Calculated properties

OH-terminated amorphous InGaZnO4 (6.9 OH nm⁻²), band of the O-H stretch of hydrogen-bonded OH bonded to Ga and In (the lower in wavenumber of 2 such; one mode per cell) at the reacting site before the step O-SiH2(NEt2)* + H2O → O-SiH2(OH)* + HNEt2 (earlier: SiH2(NEt2)2 binds at O-H and loses NEt2 as HNEt2), slab model with a cell area of 1.2 nm²
functional: r2SCAN+rVV10
remark: not checked against measurements; one small patch, and a learned potential made the glass
out-of-plane IR intensity per cell: 230 km/mol

Ga dangling bond (backed by three N) with added NH2 near the interface of Al2SiO5 on GaN(0001), at a depth of 0.8 Å in GaN, measured from interface 1 between its Ga face (0001) and Al2SiO5
functional: hybrid DFT (HSE06)
remark: one site in one model; the site was built around H, so may be tight; a lower structure may be missing; the passivant also bonds to other atoms; its depth differs with its charge; not checked against measurements
passivation reaction energy (negative if exothermic) exchanging atoms with N2 molecules and H2 molecules at a Fermi level at mid-gap of GaN: 0.06 eV
defect passivation reaction energy from NH3 evolving 1/2 H2, exothermic negative, EF at midgap of GaN: 1.17 eV

N2 on Cl-precovered Mo(110) (8.9 Cl/nm²), periodic surface cell of 1.12 square nanometres
functional: rev-vdW-DF2
remark: this method missed its lab check on clean surfaces; it binds differently on the clean surface
ΔE_ads relative to the clean surface (positive = weaker adsorption): 1.50 eV

Ge4Se3S [P-1, No. 2], molybdenum interstitial defect (Mo_{i}), atomically ordered alloy
functional: r2SCAN+rVV10 with HSE06 band edges
remark: a lower state may be missing; unreliable, as a larger cell changes the relaxation energy greatly
dFC (electron capture, initial charge state +2): 0.37 eV

monoclinic HfO2 [P2_1/c, No. 14], titanium-silicon pair (TiHf–SiHf), charge -1, spin 1/2, about C1 symmetry, nucleus: Si with 4 O at 1.65 to 1.73 Å and 1 Ti at 2.83 Å, part of the defect, 2.83 Å from the atom with the most spin
functional: DD-PBE0 on HSE06 geometries
remark: the isotropic part lacks core polarization
Fermi-contact hyperfine coupling a for silicon-29: -7.05 MHz
anisotropic ²⁹Si hyperfine constant b (A∥ = a + 2b): -0.61 MHz

aqueous etch step in which the Si-O bond of the Ga-silicate cluster SiF3-OGa(OH)2(H2O) is acid-hydrolyzed with H3O⁺, microsolvated by 3 extra waters, 1 mol/L etchant, associative route
functional: ωB97M-V/C-PCM//B3LYP-D4
remark: this method missed its lab check; includes the metal's uptake of water; the metal may hold too few waters; forms with a further bridge, which can be much lower, were left out
ΔG of the reactant complex vs. separated reactants (25 °C): -20.2 kJ mol⁻¹
Gibbs free energy of the first transition state (Si-O bond formation) relative to the separated reactants at 25 °C: 10.9 kJ mol⁻¹
Gibbs energy change from the separated reactants to the first intermediate (adduct) at 25 °C: 0.6 kJ mol⁻¹
Gibbs free energy of the second intermediate (adduct) relative to the separated reactants at 25 °C: -7.7 kJ mol⁻¹
free energy at 25 °C of the third activated complex (2 hydrogen transfers) with the separated reactants taken as zero: 15.9 kJ mol⁻¹
Gibbs free energy change for forming the third intermediate (adduct) from the isolated reactants at 25 °C: -10.6 kJ mol⁻¹

gas-phase ion-pair formation e⁻ + SnMe3(NCO) → SnMe3⁺ + NCO⁻ + e⁻
functional: CCSD(T)//ωB97X-D3(BJ)
remark: not checked against measurements
thermodynamic threshold energy at 0 K: 7.06 eV

gas-phase dissociative ionization e⁻ + IrCp(vtms) → IrCp + SiMe3(vinyl)⁺ + 2 e⁻, vtms: vinyltrimethylsilane
functional: B2GP-PLYP-D3(BJ)//ωB97X-D3(BJ)
remark: not checked against measurements
thermodynamic threshold energy at 0 K: 12.90 eV